Calculated properties

GaSb [F-43m, no. 216], antimony recoil atom, bonded to 4 Ga, 144-atom cell at 0 K, kicked about 3° off [100], 52° from pointing at a bonded neighbour, on a line that passes 2.0 Å from the Ga atom 4.7 Å ahead, one trajectory after a recoil of 13.1 eV
functional: r2SCAN molecular dynamics
potential energy increase ΔU with respect to the ideal lattice after 7.68 fs: 0.55 eV
potential energy increase ΔU with respect to the ideal lattice after 10.2 fs: 0.94 eV
potential energy increase ΔU with respect to the ideal lattice after 15.39 fs: 1.91 eV
potential energy increase ΔU with respect to the ideal lattice after 23.66 fs: 3.41 eV
potential energy increase ΔU with respect to the ideal lattice after 35.94 fs: 4.58 eV
potential energy increase ΔU with respect to the ideal lattice after 53.35 fs: 5.54 eV